Calculated properties

Compound  Space group  Case  Functional  Result  experimental value
monoclinic LaHS2  P2_1/m  -  HSE06  lattice constant a 5.554 Å; lattice constant b 4.500 Å; lattice constant c 7.568 Å; density 3.784 g/cm³; mean distance to the nearest neighbour 2.105 Å; β of the conventional cell 108.8 °  -
WMoO6  R3m  -  HSE06  lattice constant a 5.385 Å; lattice constant c 13.35 Å; density 5.582 g/cm³; mean distance to the nearest neighbour 1.756 Å; shortest distance from Mo to its first shell of neighbours 1.749 Å; longest distance from Mo to its first shell of neighbours 1.749 Å  -
trigonal Al3P2Sb  P3m1  -0.8% uniaxial strain along [11-20]  r2SCAN  lattice constant a 4.028 Å; lattice constant c 9.937 Å; density 3.164 g/cm³; mean distance to the nearest neighbour 2.412 Å; shortest distance from Sb to its first shell of neighbours 2.565 Å; longest distance from Sb to its first shell of neighbours 2.654 Å  -
trigonal Hf2YN3  P-3m1  -  r2SCAN  lattice constant a 3.263 Å; lattice constant c 8.086 Å; density 10.87 g/cm³; mean distance to the nearest neighbour 2.280 Å  -
monoclinic HgCd2Se3  Cc  -  r2SCAN  lattice constant a 7.531 Å; lattice constant b 13.04 Å; lattice constant c 7.537 Å; density 6.305 g/cm³; mean distance to the nearest neighbour 2.658 Å; β of the conventional cell 109.5 °  -
chalcopyrite MgGeAs2  -  at 1.5 GPa  HSE06  lattice constant a 5.927 Å; lattice constant c 10.99 Å; density 4.245 g/cm³; mean distance to the nearest neighbour 2.465 Å  -
MAX-phase GaV2C  -  +3% biaxial strain in the (0001) plane  r2SCAN  lattice constant a 3.005 Å; lattice constant c 12.49 Å; density 6.246 g/cm³; mean distance to the nearest neighbour 2.198 Å; shortest distance from Ga to its first shell of neighbours 2.694 Å; longest distance from Ga to its first shell of neighbours 3.005 Å  unstrained GaV2C (MAX phase, P63/mmc): a = 2.93, c = 12.84 Å; unstrained GaV2C (P63/mmc): density = 6.39 g/cm³ (theoretical density from lattice parameters)
TaTi2SiC4  P3m1  -  r2SCAN  lattice constant a 3.284 Å; lattice constant c 10.88 Å; density 5.768 g/cm³; mean distance to the nearest neighbour 1.982 Å  -